First-principles data

r²SCAN run on monoclinic Sr3Ga2N4 [C2/c, monoclinic], at a temperature of 300 K finished: cubic forces at classical thermal displacements percent of harmonic = 17, four phonon percent of heat carrying phonons scattering = 5, tunnelling percent of conductivity = 8
r2SCAN+U run on CaCrF5 [C2/c], at 300 K finished: cubic forces at classical thermal displacements percent of harmonic = 18, four phonon percent of heat carrying phonons scattering = 30, tunnelling percent of conductivity = 18
r2SCAN+rVV10 run on tetragonal Cu2InGaTe4 [I-4, tetragonal], at a temperature of 300 K finished: cubic forces at classical thermal displacements percent of harmonic = 21, four phonon percent of heat carrying phonons scattering = 16, tunnelling percent of conductivity = 1
r²SCAN run on rhombohedral Ba3Al(BO3)3 [R-3, rhombohedral], at a temperature of 600 K finished: cubic forces at classical thermal displacements percent of harmonic = 19, four phonon percent of heat carrying phonons scattering = 9, tunnelling percent of conductivity = 26
r²SCAN run on monoclinic CaMg(TeO3)2 [C2/c, monoclinic], at a temperature of 300 K finished: cubic forces at classical thermal displacements percent of harmonic = 18, four phonon percent of heat carrying phonons scattering = 19, tunnelling percent of conductivity = 26
r²SCAN run on monoclinic potassium tetrafluoropalladate(II) [C2/m, monoclinic], at a temperature of 300 K finished: cubic forces at classical thermal displacements percent of harmonic = 24, four phonon percent of heat carrying phonons scattering = 19, tunnelling percent of conductivity = 14
r2SCAN+U run on trigonal Ba3Nb2VO9 [P-3m1, trigonal], at a temperature of 300 K finished: cubic forces at classical thermal displacements percent of harmonic = 14, four phonon percent of heat carrying phonons scattering = 5, tunnelling percent of conductivity = 6
r²SCAN run on pseudocubic Si3P4 [P-43m, cubic], at a temperature of 600 K finished: cubic forces at classical thermal displacements percent of harmonic = 22, four phonon percent of heat carrying phonons scattering = 9, tunnelling percent of conductivity = 1
r²SCAN run on SrGeS2 [Pm], at 300 K finished: cubic forces at classical thermal displacements percent of harmonic = 20, four phonon percent of heat carrying phonons scattering = 7, tunnelling percent of conductivity = 5
r²SCAN run on KGd2CuS4 [Cmcm], at 300 K finished: cubic forces at classical thermal displacements percent of harmonic = 20, four phonon percent of heat carrying phonons scattering = 13, tunnelling percent of conductivity = 5
r²SCAN run on trigonal Sm2O2(CN2) [P-3m1, trigonal], at a temperature of 300 K finished: cubic forces at classical thermal displacements percent of harmonic = 16, four phonon percent of heat carrying phonons scattering = 15, tunnelling percent of conductivity = 3
r2SCAN+U run on hexagonal K2Mn3V2O8(CO3) [P6_3/m, hexagonal], at a temperature of 300 K finished: cubic forces at classical thermal displacements percent of harmonic = 16, four phonon percent of heat carrying phonons scattering = 13, tunnelling percent of conductivity = 21